DFT results

At the r2SCAN with HSE06 band edges level, the O self-interstitial in Mg2Ge3O8 [C2/m] shows a (2+/0) defect level above the top of the valence band of 1.12 eV, a (2+/0) defect level below the bottom of the conduction band of 4.19 eV, a (0/−) defect level above the top of the valence band of 4.01 eV, a (0/−) defect level below the bottom of the conduction band of 1.30 eV, a (−/2−) defect level above the top of the valence band of 4.69 eV and a (−/2−) defect level below the bottom of the conduction band of 0.62 eV.
According to DD-RSH-CAM, F on Se's site in GeSe2 [Fdd2] (site 16b at 0.06 0.13 0.67) has a (+/0) defect level above the top of the valence band of 1.62 eV, a (+/0) defect level below the bottom of the conduction band of 1.39 eV, a (0/−) defect level above the top of the valence band of 1.89 eV and a (0/−) defect level below the bottom of the conduction band of 1.12 eV.